Simulation summary

PdNb2S3Se3 (Cm), sheet, 2 layers / DFT (LDA) (remark: doubtful) / work function 5.5 eV
(10-10) Hf₆GaSb₂ surface (P-62m, hexagonal), 6.5 Å thick layer / DFT-PBEsol / work function 4.0 eV
RhPdAs (P-62m), (10-10) surface, 16.7 Å film / DFT-PBEsol / work function 4.8 eV
Pd3Te, (110) film, about 14 Å thick / DFT-r2SCAN / work function 4.6 eV